When RhAlCu2 (No. 25) is calculated with DFT (PBEsol), the density of electronic states g(E) within roughly 0.2 eV on either side of the Fermi level is 0.413 states/eV per atom, the Voigt–Reuss–Hill shear modulus is 74.97 GPa, the Young's modulus E in the Hill approximation is 196.6 GPa, the ν (Hill average) is 0.311, the v_L (polycrystal) is 5.708 km s⁻¹ and the S-wave velocity of the polycrystalline material is 2.988 km s⁻¹.
When Hf3Cr2C2N3 (No. 160) (at the lattice parameters of Ti3Cr2C2N3) is calculated with DFT (PBEsol) (remark: doubtful), the density of electronic states g(E) within roughly 0.2 eV on either side of the Fermi level is 0.315 states/eV per atom, the degree of spin polarisation around E_F is -32.80 % and the highest spin magnetic moment among all atomic sites is 1.822 μ_B.
We ran DFT-LDA on TaNb3Mo3Al (No. 146) ((11-20) plane strained biaxially by +1.5%) and found that its density of electronic states g(E) within roughly 0.2 eV on either side of the Fermi level is 0.633 states/eV per atom.
We ran DFT (PBEsol) on Fe4AuGeC2 (P-6m2) and found that its density of electronic states g(E) within roughly 0.2 eV on either side of the Fermi level is 0.777 states/eV per atom, its degree of spin polarisation around E_F is -58.41 %, its Voigt–Reuss–Hill shear modulus is 60.85 GPa, its Young's modulus E in the Hill approximation is 166.8 GPa, its elastic modulus C11 is 309.3 GPa and its elastic modulus C12 is 174.7 GPa.
When CoNi2Ge (No. 123) (at the lattice parameters of CoNi2Sn) is calculated with vdW-DF-C09, the density of electronic states g(E) within roughly 0.2 eV on either side of the Fermi level is 1.097 states/eV per atom, the mean Fermi speed is 1.376 10⁵ m/s, the degree of spin polarisation around E_F is -68.77 % and the highest spin magnetic moment among all atomic sites is 0.797 μ_B.
When Ti2Ag (No. 139) is calculated with mBEEF, the density of electronic states g(E) within roughly 0.2 eV on either side of the Fermi level is 0.530 states/eV per atom and the mean Fermi speed is 3.895 10⁵ m/s.
When Fe2PtCu2Ni2 (No. 12) is calculated with DFT (PBEsol), the density of electronic states g(E) within roughly 0.2 eV on either side of the Fermi level is 0.830 states/eV per atom, the degree of spin polarisation around E_F is -58.67 % and the highest spin magnetic moment among all atomic sites is 2.767 μ_B.
When SrHgIn3 (No. 107) is calculated with HSEsol, the density of electronic states g(E) within roughly 0.2 eV on either side of the Fermi level is 0.224 states/eV per atom.
We ran DFT (PBEsol) on V4N (Pm-3m) and found that its density of electronic states g(E) within roughly 0.2 eV on either side of the Fermi level is 1.242 states/eV per atom, its elastic modulus C11 is 296.6 GPa, its elastic modulus C12 is 219.2 GPa and its elastic modulus C44 is -12.10 GPa.
When TaZnAl2 (No. 119) is calculated with HSE12s, the density of electronic states g(E) within roughly 0.2 eV on either side of the Fermi level is 0.262 states/eV per atom, the mean Fermi speed is 6.943 10⁵ m/s, the Voigt–Reuss–Hill shear modulus is 92.10 GPa, the Young's modulus E in the Hill approximation is 224.7 GPa, the total energy with respect to the I4/mmm structure is 4.83 meV per atom and the ν (Hill average) is 0.220.
When V3NiGe2Si2 (No. 25) is calculated with DFT (PBEsol), the density of electronic states g(E) within roughly 0.2 eV on either side of the Fermi level is 0.700 states/eV per atom.
We ran HISS on Cr3Au5 (No. 65) (at a pressure of 4 GPa) (remark: not the ground state) and found that its density of electronic states g(E) within roughly 0.2 eV on either side of the Fermi level is 0.242 states/eV per atom, its degree of spin polarisation around E_F is -4.31 % and its highest spin magnetic moment among all atomic sites is 4.166 μ_B.
When NbNi2 (No. 227) ((001) plane strained biaxially by +1.6%) is calculated with LDA+SOC, the density of electronic states g(E) within roughly 0.2 eV on either side of the Fermi level is 1.689 states/eV per atom.
We ran DFT (PBEsol) on tetragonal Mo2B (I4/mcm) (-0.5% biaxial strain in the (001) plane) and found that its density of electronic states g(E) within roughly 0.2 eV on either side of the Fermi level is 0.683 states/eV per atom, its strain energy per atom is 1.001 meV per atom and its average of the two in-plane principal stresses (tension taken as positive) is -2.630 GPa.
We ran r2SCAN meta-GGA on MgCu4P2 (No. 166) (-2% uniaxial deformation along [11-20]) and found that its density of electronic states g(E) within roughly 0.2 eV on either side of the Fermi level is 0.131 states/eV per atom, its strain energy per atom is 1.137 meV per atom and its uniaxial stress σ (positive in tension) is -1.114 GPa.
When RhCo3Ag3Cu (No. 115) is calculated with LAK, the density of electronic states g(E) within roughly 0.2 eV on either side of the Fermi level is 0.680 states/eV per atom, the degree of spin polarisation around E_F is -67.21 % and the highest spin magnetic moment among all atomic sites is 2.114 μ_B.
We ran r2SCAN+SOC on MgPt5Pd2 (No. 139) and found that its density of electronic states g(E) within roughly 0.2 eV on either side of the Fermi level is 0.967 states/eV per atom.
When 1T-niobium(IV) sulfide (No. 164) (-1% uniaxial deformation along [0001]) is calculated with r2SCAN+rVV10, the density of electronic states g(E) within roughly 0.2 eV on either side of the Fermi level is 0.598 states/eV per atom and the mean Fermi speed is 4.560 10⁵ m/s.
When LaAgSe (No. 129) is calculated with DFT (PBEsol), the density of electronic states g(E) within roughly 0.2 eV on either side of the Fermi level is 0.173 states/eV per atom.
When Ir2Pt3Ni2 (No. 160) is calculated with BEEF-vdW, the density of electronic states g(E) within roughly 0.2 eV on either side of the Fermi level is 1.410 states/eV per atom, the degree of spin polarisation around E_F is -19.15 % and the highest spin magnetic moment among all atomic sites is 0.683 μ_B.
We ran r2SCAN meta-GGA on Ti3MoSe6 (No. 148) and found that its density of electronic states g(E) within roughly 0.2 eV on either side of the Fermi level is 0.598 states/eV per atom, its degree of spin polarisation around E_F is 19.57 % and its highest spin magnetic moment among all atomic sites is 1.662 μ_B.
We ran DFT (PBEsol) on L12 PtNi3 (No. 221) (-1.5% uniaxial deformation along [110]) and found that its density of electronic states g(E) within roughly 0.2 eV on either side of the Fermi level is 1.571 states/eV per atom, its mean Fermi speed is 2.623 10⁵ m/s, its degree of spin polarisation around E_F is -64.72 %, its highest spin magnetic moment among all atomic sites is 0.747 μ_B, its strain energy per atom is 2.780 meV per atom and its uniaxial stress σ (positive in tension) is -4.862 GPa.
We ran DFT-LDA on V2MoCrN4 (P-6m2) (on the lattice of Ta2MoCrN4) and found that its density of electronic states g(E) within roughly 0.2 eV on either side of the Fermi level is 0.587 states/eV per atom.
We ran rev-vdW-DF2 on TaMo (Fd-3m) and found that its density of electronic states g(E) within roughly 0.2 eV on either side of the Fermi level is 0.708 states/eV per atom, its Voigt–Reuss–Hill shear modulus is 71.97 GPa, its Young's modulus E in the Hill approximation is 195.7 GPa, its elastic modulus C11 is 365.9 GPa, its elastic modulus C12 is 165.8 GPa and its elastic modulus C44 is 57.58 GPa.